Computed values

Ga7AlN8 [Cm], -1.5% uniaxial strain along [010] by MACE-MPA-0+D3(BJ) (machine-learned potential) → strain-induced change in total energy 2.188 meV/atom, uniaxial tensile stress (negative in compression) -4.168 GPa
Cs₄HfSnCl₁₂ [R-3m], (10-10) biaxial strain, ε = -1.5% by DFT (PBEsol) → strain-induced change in total energy 1.275 meV/atom, average in-plane normal stress (+ tensile, − compressive) -0.370 GPa
19H-SiC, biaxially strained by +1% in the (10-10) plane, cell otherwise fixed by DFT (PBE) → strain-induced change in total energy 3.049 meV/atom, average in-plane normal stress (+ tensile, − compressive) 5.387 GPa
HfZr₃O₈ [Amm2], (001) biaxial strain, ε = -1% by PET-OMat-S+D3(BJ) (machine-learned potential) → strain-induced change in total energy 3.988 meV/atom, average in-plane normal stress (+ tensile, − compressive) -5.762 GPa
GeS₂, freestanding sheet, ε_biax = +0.8% in plane by SevenNet-l3i5 (machine-learned potential) → strain-induced change in total energy 0.919 meV/atom, average in-plane stress σ2D (+ tensile, − compressive) 0.443 N/m
LaYTa2O8 [C2], -2.4% biaxial strain in the (100) plane, other dimensions held by DFT (PBEsol) → strain-induced change in total energy 18.61 meV/atom, average in-plane normal stress (+ tensile, − compressive) -9.672 GPa
hcp Ni, +1.6% [1-100] uniaxial strain, lateral dimensions fixed by MACE-MPA-0 (machine-learned potential) → strain-induced change in total energy 2.752 meV/atom, uniaxial tensile stress (negative in compression) 4.962 GPa
GaAlNP [P3m1], -2.4% uniaxial strain along [11-20] by DFT (PBE) → strain-induced change in total energy 3.613 meV/atom, uniaxial tensile stress (negative in compression) -3.181 GPa
HgZnTe2 [P-4m2], -2.25% uniaxial strain along [110], other dimensions held by PBE+D4 → strain-induced change in total energy 2.920 meV/atom, uniaxial tensile stress (negative in compression) -1.329 GPa
BaYbPBr [R3m], -3.6% uniaxial strain along [0001] by PET-OMat-S (machine-learned potential) (remark: doubtful: it relaxed to a cell whose proportions differ from the given one's by over 8%) → strain-induced change in total energy 3.448 meV/atom, uniaxial tensile stress (negative in compression) -1.085 GPa
Mo₂Se₃Te [P3m1], (0001) biaxial strain, ε = -3% by MACE-MPA-0+D3(BJ) (machine-learned potential) → strain-induced change in total energy 21.13 meV/atom, average in-plane normal stress (+ tensile, − compressive) -5.694 GPa
WS2, sheet, +2% biaxial strain in its plane by DFT (r2SCAN) → strain-induced change in total energy 13.30 meV/atom, average in-plane stress σ2D (+ tensile, − compressive) 3.575 N/m
BaZrSb6 [C2/m], -1.2% biaxial strain in the (001) plane by PET-MAD-S 1.6 (machine-learned potential) → strain-induced change in total energy 1.565 meV/atom, average in-plane normal stress (+ tensile, − compressive) -0.666 GPa
Na2ZnSiO4 [Pc], -1.2% biaxial strain in the (001) plane by DFT (r2SCAN) → strain-induced change in total energy 1.012 meV/atom, average in-plane normal stress (+ tensile, − compressive) -0.944 GPa
Li₄BaN₂ [I4₁/amd], biaxially strained by +1% in the (110) plane, cell otherwise fixed by PET-OMat-S (machine-learned potential) → strain-induced change in total energy 1.100 meV/atom, average in-plane normal stress (+ tensile, − compressive) 1.145 GPa
TaNbRu₅Pt [Pmm2], (001) biaxial strain, ε = -1% by MACE-MPA-0 (machine-learned potential) → strain-induced change in total energy 3.850 meV/atom, average in-plane normal stress (+ tensile, − compressive) -4.134 GPa